Calculated properties

1. 4H-SiC (space group No. 186), polytype 4H, h site of the C sublattice: DFT (r2SCAN) C–Si distance to the 3 nearest Si neighbors 1.88 Å, radial force constant kr between C and each of its 3 nearest Si neighbours 10.3 eV/Å², separation between carbon and its 4th closest neighboring silicon atom 1.89 Å, bond-stretching force constant k between C and its 4th closest Si atom 9.6 eV/Å²
2. diamond cubic Si (space group No. 227), C in an interstitial position, charge state +1, 1 unpaired electron: DFT (r2SCAN) distance between C and its nearest Si neighbour 1.76 Å, radial force constant of the shortest C–Si pair 20.9 eV/Å², d(C–Si) for the 2nd–3rd nearest Si atoms 1.85 Å, k_stretch(C–Si) for the 2nd–3rd closest Si atoms to C 12.9 eV/Å²